amorphous In-Ga-Zn oxide (In:Ga:Zn = 1:2:1), Zn atom (bonded to 4 O at 1.89 to 2.00 Å), defect-free, quenched sample 7; LAK on r²SCAN geometries (remark: such values missed their lab check; a learned potential made the glass); quadrupole coupling C_Q of ⁶⁷Zn: 39.1 MHz
monoclinic ZrO2 (P21/c), N on O's site next to Sc on Zr's site, charge +4, at a 3-fold site of O, C1 symmetry, local vibrational mode: the highest of 2; RPBE at r²SCAN's lattice (remark: its lab check passed, but had no case like this; the structure may be metastable in r2SCAN); harmonic wavenumber (72-site cell, one k-point): 963 cm-1
one Zr atom on free-standing monolayer 1T-PtS2 with one S vacancy in the upper face; rev-vdW-DF2 on r²SCAN+rVV10 geometries (remark: the same calculation in r2SCAN+rVV10 missed its lab check; at its deepest site the atom has taken the place of one Pt, which it pushed off; a lower state that displaces an atom of the sheet isn't counted); binding energy (at its deepest site, against the free atom, positive if bound): 7.89 eV; energy relative to an adatom on the pristine sheet (at its deepest site): -2.16 eV
amorphous Ga-Zn oxide (Ga:Zn = 2:1), O atom (neighbours Ga at 1.90 Å (which has 4 O), Ga at 1.90 Å (4 O), Ga at 2.01 Å (5 O), Zn at 2.22 Å (5 O); 2.72 Å from the defect) at an O vacancy (charge +2; the missing O was bonded to 2 Ga and 1 Zn; nearest metals Zn at 2.4 Å, Ga at 2.5 Å, Ga at 2.8 Å, Ga at 2.9 Å and Zn at 3.3 Å); r²SCAN with half a core hole (remark: such values missed their lab check; a learned potential made the glass); shift of the onset of the O K-edge absorption (relative to the same atom without the defect): -0.17 eV; shift of the centroid of the O K-edge absorption (relative to the same atom without the defect): 0.06 eV
3C-gallium monophosphide, iridium dopant on a gallium site, total magnetic moment 3 μB for q = -1 and 2 μB for q = -2; DFT (r2SCAN) (remark: the spin is unsure; such values missed their lab check); emission width at 0 K (hole capture at charge -2): 0.14 eV
the reaction CH3CNCH2* → CH3CNCH* + H* on Co/Si-terminated CoSi2(110); harmonic transition-state theory on RPBE//rev-vdW-DF2; log10 of the forward rate constant in s⁻¹ (200 °C): 3.0; log10 of the forward rate constant in s⁻¹ (300 °C): 4.8; log10 of the forward rate constant in s⁻¹ (400 °C): 6.0; log10 of the backward rate constant in s⁻¹ (300 °C, per site at unit coverages): 7.6
Ga2O3 in the amorphous phase, O atom (bonded to 4 Ga at 1.95 to 2.10 Å), pristine structure from quench run 7; r²SCAN with semicore states (remark: such values missed their lab check; a learned potential made the glass); quadrupole coupling C_Q of ¹⁷O: 1.58 MHz
hexagonal lanthanum sesquioxide, scandium–vacancy pair moving on the lanthanum sublattice, path: the lowest for long-range travel within one plane, charge -3; hybrid DFT (HSE06) (remark: not checked against measurements); migration barrier: 1.77 eV
non-crystalline Ga-Zn oxide of metal composition Ga:Zn = 1:1, O atom (bonded to 1 Ga and 2 Zn; 3.99 Å from the defect) at an O vacancy holding one H (charge +1; as H on metal; the missing O was bonded to 2 Ga and 1 Zn; nearest metals Ga at 1.8 Å, Ga at 1.9 Å, Zn at 2.6 Å, Zn at 2.9 Å and Ga at 3.3 Å); LAK on r²SCAN geometries (remark: such values missed their lab check; a learned potential made the glass); quadrupole coupling C_Q of ¹⁷O: 4.55 MHz
Si–O bond-breaking reaction of the SiO2 model cluster Si(OSiH3)(OH)F-OSiH3 with HF and HCl in water, associative reaction path, 1 M etchant as a preformed complex, 3 added explicit waters; ωB97M-V/SMD//B3LYP-D4 (remark: this method missed its lab check); gas-phase electronic part of the Gibbs energy barrier at 25 °C: -12.5 kJ/mol; continuum solvation part of the Gibbs energy barrier at 25 °C: -18.3 kJ/mol; zero-point part of the Gibbs energy barrier at 25 °C: 17.6 kJ/mol; thermal enthalpy part of the Gibbs energy barrier at 25 °C: -2.7 kJ/mol; entropic (-TΔS) part of the Gibbs energy barrier at 25 °C: 62.8 kJ/mol
FE Hf0.5Zr0.5O2(001) (Pca2_1) between Si-terminated CoSi2(001) plates with no voltage across them, 8 cation planes thick, ordered alloy, fluorite-type CoSi2 strained to fit the film, abrupt single-domain model, polarization counted from cubic fluorite, with 1/2 F added for each outermost cation at its top interface, polarized toward the top interface, at the interface that the polarization points toward; r²SCAN+rVV10 (remark: not checked against measurements; the electrode is strained by up to 5.1%); areal density of contacts from the film's Zr to the electrode's Si: 15.1 per nm²; shortest length of contacts from the film's Zr to the electrode's Si: 2.98 Å; mean length of contacts from the film's Zr to the electrode's Si: 3.20 Å
cubic boron nitride, magnesium dopant on a boron site adjacent to a sulfur dopant on a nitrogen site, net charge 0 e; DFT (r2SCAN) (remark: such values missed their lab check, which had only other elements); initial-state B 1s binding-energy shift from the perfect crystal (mean over 3 atoms 2.4 Å from the defect's centre): -0.07 eV; initial-state B 1s binding-energy shift from the perfect crystal (mean over 2 atoms 2.7 Å from the defect's centre): -0.21 eV; initial-state B 1s binding-energy shift from the perfect crystal (mean over 3 atoms 3.0 Å from the defect's centre): 0.13 eV
dissociation of adsorbed Ti(CH3CH(CH3)O)4 into Ti(CH3CH(CH3)O)3* plus CH3CH(CH3)O* on C54-structured TiSi2(111), Si-terminated, preloaded with 4.4 I per square nanometre, periodic surface cell of 1.82 square nanometres; r²SCAN+rVV10//rev-vdW-DF2 (remark: the same calculation in rev-vdW-DF2 missed its lab check on clean surfaces' barriers; the surface itself rearranges; the layer rearranges into a higher form than its reference, and a lower one may exist; only an estimate, as no saddle converged); activation barrier from the adsorbed reactant: 0.90 eV
WS2 monolayer, one impact of a neutral 25 eV Ar atom, at normal incidence, aiming point 0.1 Å from the center of the largest gap between surface atoms, line of incidence 1.73 and 1.87 Å from two surface S atoms, substrate at 0 K, depths relative to the highest substrate atom, positive into the substrate; r²SCAN molecular dynamics (remark: one trajectory, not a mean); kinetic energy of the projectile (at 1.2 fs): 25.02 eV; kinetic energy of the projectile (at 7.1 fs): 24.85 eV; kinetic energy of the projectile (at 13.1 fs): 23.78 eV; kinetic energy of the projectile (at 19.3 fs): 19.95 eV; kinetic energy of the projectile (at 26.5 fs): 12.07 eV; kinetic energy of the projectile (at 39.7 fs): 3.14 eV
GeS2 glass, reaction S-S + HCl → S-Cl + H-S of one molecule with one S-S bond, lowest obtained in a survey of bonds of the same type; r²SCAN on r²SCAN+rVV10 geometries (remark: barely checked against measurements; a learned potential made the glass; probably about 0.2 eV too low, to judge by coupled cluster on molecules; the molecule may have easier ways to react; a higher saddle may lie on the way); transition-state energy (relative to the free gas and the empty glass): 1.34 eV
monoclinic hafnium(IV) oxide, barium dopant on a hafnium site adjacent to a tantalum dopant on a hafnium site, ground-state configuration in each charge state; DD-r²SCAN (remark: the spin is unsure; the pair may not be bound; not checked against measurements); relaxation volume (charge -3, Fermi level at the valence band top): 22.8 Å³; relaxation volume (charge -3, Fermi level at the conduction band bottom): 19.1 Å³
H–Ge(100)(2×1) with one Ge–H bond per dimer atom, O atom (in HO3; bonded to H and O) of reacted O3 (turned into HO3 (with H from the slab, on Ge)), adsorption density 0.78 nm⁻²; PBEsol ΔSCF on r²SCAN+rVV10 geometries (remark: not checked against measurements; other products may be lower; less sure, as electrons probably drifted into a level that the hole pulls down); core-level O 1s binding-energy shift (relative to O bonded to O in gaseous O3): -4.15 eV
2H-MoS2 (P63/mmc), interstitial Ag; DD-RSH-CAM (remark: a lower state may be missing; a less sure level; may be too deep; less sure for a partly filled d or f shell; this method missed its lab check); transition level below conduction band (+1/0): 0.12 eV
antipolar orthorhombic (Pbca) Hf0.75Zr0.25O2 doped with 12.5 cat.% Sc, charge-compensated by oxygen vacancies on 3.12% of the O sites, zero pressure, one Hf21Zr7Sc4O62 SQS; DFT-PBEsol (remark: not checked against measurements); shortest edge of the pseudocubic cell: 5.009 Å; middle edge of the pseudocubic cell: 5.080 Å; longest edge of the pseudocubic cell: 5.190 Å
C (Fd-3m), Ge on C's site next to Mg on C's site, charge 0, atom: Mg with 9 C at 1.83 to 2.12 Å and 1 Ge at 2.22 Å, part of the defect; HSE06 ΔSCF on r²SCAN geometries (remark: such values missed their lab check, which had only other elements; one k-point can split like atoms by about 0.3 eV; the frozen core may make Mg's shifts 10 to 20% too large); core-level Mg 2p binding-energy shift (relative to Mg on C's site at charge -2): 4.83 eV
Nb2N (P-31m), C migration by the interstitial mechanism, at rest C takes a site of N and pushes that atom out, at the highest saddle for diffusion in three dimensions, C next to 4 Nb, host N displaced off the lattice sites; DFT (r2SCAN); Bader charge of C: -1.58 e; Bader volume of C: 11.4 Å³
a-In–Ga–Zn–O with cation ratio In:Ga:Zn = 5:1:6, O atom (neighbours Zn at 1.88 Å (which has 3 O), In at 2.06 Å (4 O), In at 2.12 Å (5 O); 2.43 Å from the defect) at an O vacancy (charge +2; the missing O was bonded to 3 In and 1 Ga; nearest metals In at 2.4 Å, In at 2.5 Å, Ga at 2.6 Å, In at 2.8 Å and Zn at 3.4 Å), 1 eV broadening, energies calibrated against the measured ZnO peak; r²SCAN with half a core hole (remark: not checked against measurements; a learned potential made the glass); peak cross-section of the O K-edge absorption (1st of 3 peaks): 1.17 Mb; peak cross-section of the O K-edge absorption (2nd of 3 peaks): 0.76 Mb; peak cross-section of the O K-edge absorption (3rd of 3 peaks): 0.49 Mb
non-crystalline In-Zn oxide of metal composition In:Zn = 2:1, O atom (bonded to 3 In and 1 Zn; 3.07 Å from the defect) at an O vacancy holding one H (charge +1; as H on metal; the missing O was bonded to 1 In and 2 Zn; nearest metals Zn at 1.9 Å, In at 1.9 Å, Zn at 2.4 Å, In at 3.4 Å and In at 3.5 Å); DFT (r2SCAN) (remark: not checked against measurements; a learned potential made the glass; without the cell's charged background, about 0.2 eV higher per unit of positive charge; with the core hole its sign may differ); initial-state O 1s binding-energy shift (relative to its element's mean in the defect-free film): 0.16 eV; initial-state O 1s binding-energy shift (relative to the same atom without the defect): -0.07 eV
bare CaO(100) surface, reaction CaCl2(py)2* + 2 H* (on O) → Ca vacancy holding 2 H + CaCl2(py)2(g) (py = pyridine) at a top Ca atom (originally bonded to 5 O), in-plane supercell area: 1.37 nm2; RPBE//r²SCAN+rVV10 (remark: not checked against measurements; a state may be metastable; crowded by its periodic images); desorption energy of the etch product: 0.82 eV
shorted Hf0.5Zr0.5O2-based FeCAP (Pca21 phase, (111) orientation) with Pt(111) electrodes, 6 cation planes thick, ordered alloy, fcc Pt strained to fit the film, abrupt single-domain model, polarization counted from cubic fluorite, with 1 O added for each outermost cation at its top interface; LDA on r²SCAN+rVV10 geometries (remark: not checked against measurements; an electrode reconstructed; such voltages were far off in lab checks, mostly with the wrong sign); built-in voltage (top electron barrier minus bottom, at zero displacement field): 0.60 V
AlN(0001), with three F for every four top Al atoms, intact adsorbed HBr, coverage 1.00 per nm²; r²SCAN on r²SCAN+rVV10 geometries (remark: the slab has an unscreened polarization field; at best metastable, as a reacted form is lower; a bond of the surface opens); shift of the vacuum level by the adsorbate (relative to the adsorbate-free surface): 0.61 eV
the gas-phase protolysis Mo((CH3)3CN)2Cl2 + HCOOH → Mo((CH3)3CN)2(HCOO)Cl + HCl; ωB97X-D3(BJ); activation entropy at 298 K and 1 bar (from separated reactants, singlet path): -179.1 J/(mol K); zero-point contribution to the activation enthalpy (from separated reactants, singlet path): -6.7 kJ/mol
non-polar orthorhombic (Pbcn) Hf0.5Zr0.5O2 with Sc on 6.25% of the cation sites and H on 3.12% of the anion sites, stress-free, one quasi-random Hf15Zr15Sc2O62H2 cell; r²SCAN+rVV10; effective coordination number of Sc: 5.9; mean bond length of Sc: 2.098 Å; effective coordination number of Hf: 5.8; mean bond length of Hf: 2.078 Å; effective coordination number of Zr: 5.8; mean bond length of Zr: 2.093 Å
reaction Ni(tmeda)Cl2* → Ni(CH3N(CH2)CH2CH2N(CH3)CH3)Cl2* + H* on Al/Ni-terminated NiAl(110) precovered with 21.9 Ni per nm², 1.64 nm² cell, tmeda: tetramethylethylenediamine; rev-vdW-DF2 (remark: this method missed its lab check on clean surfaces' barriers; the program warned about an electronic state; an adsorbed state may be short-lived); activation barrier from the adsorbed reactant: 0.70 eV
excess Hf atom in non-crystalline Ir45Ta55, seeded in the largest open-volume sites and relaxed, site-averaged; DFT (r2SCAN) (remark: a learned potential made the glass); Bader charge of Hf (at rest): 1.36 e; Bader volume of Hf (at rest): 13.1 Å³; magnetic moment of Hf (at rest): 0 μB; distance from Hf to its nearest atom (at rest): 2.56 Å
hafnium zirconate (Cmmm, No. 65), rhenium dopant on a hafnium site; hybrid DFT (HSE06) (remark: a charge may not be stable; the carriers may be the host's own); lowest stable charge: -3 e
PbZrO3 (Pbam), interstitial C, in the growth that favours it most, with chemical potentials relative to the elements of -0.09 eV for C; r²SCAN with HSE06 band edges (remark: a lower state may be missing; not checked against measurements); formation energy with Fermi level at valence band top (charge +4): -5.45 eV; formation energy with Fermi level at valence band top (charge +3): -2.56 eV; formation energy with Fermi level at valence band top (charge +2): -0.36 eV; formation energy with Fermi level at valence band top (charge +1): 2.55 eV; formation energy with Fermi level at valence band top (charge 0): 4.62 eV; formation energy with Fermi level at valence band top (charge -1): 6.90 eV